Computed values

At the HSE06 level, scandium replacing silicon in zinc-blende silicon carbide (3C structure, defect charge 0, electron spin 1/2, nearly C3v-symmetric) shows a total spin population on the C atoms of 0.86 electrons, a total spin population on the Sc atoms of 0.11 electrons and a total spin population on the Si atoms of 0.03 electrons.